When ZrZnCuIn (space group F-43m, No. 216) is calculated with PET-MAD-S 1.6 (machine-learned potential), the heat of formation is -0.21 eV atom⁻¹.
When Pb4STe3 (space group C2/m, No. 12) is calculated with r²SCAN+rVV10, the heat of formation is -0.53 eV atom⁻¹.
When CsBiS2 (space group R3m, No. 160) is calculated with HSE06, the heat of formation is -0.76 eV atom⁻¹.
We ran AM05 on WRuIrCu (space group Pmmm, No. 47) and found that its heat of formation is 0.08 eV atom⁻¹.
When LaCaCu2Ga2 (space group P-3m1, No. 164) is calculated with PET-OMAD-S (machine-learned potential) (remark: doubtful: it relaxed to a cell whose proportions differ from the given one's by over 8%), the heat of formation is -0.37 eV atom⁻¹.
We ran rSCAN on K2AgOI (space group P4/mmm) (remark: doubtful: it includes the strain energy of another functional's geometry) and found that its heat of formation is -1.18 eV atom⁻¹.
When CsKH2I4 (space group I422, No. 97) is calculated with LDA (remark: doubtful: it includes the strain energy of another functional's geometry), the heat of formation is -1.05 eV atom⁻¹.
When Bi3InS6 (space group R3m, No. 160) is calculated with vdW-DF-cx (remark: doubtful: it includes the strain energy of another functional's geometry), the heat of formation is -0.51 eV atom⁻¹.
We ran r²SCAN+D3(BJ) on LiYSSe (space group R3m) and found that its heat of formation is -2.11 eV atom⁻¹.
When EuAgTeF (space group P4/nmm) is calculated with SevenNet-0 (machine-learned potential), the heat of formation is -1.91 eV atom⁻¹.
We ran PET-OMat-S (machine-learned potential) on Sc2RuPt (space group P4/mmm, No. 123) and found that its heat of formation is -0.94 eV atom⁻¹.
We ran rVV10 on Ga2Sb2SeSTe4 (space group P2/m, No. 10) and found that its heat of formation is -0.19 eV atom⁻¹.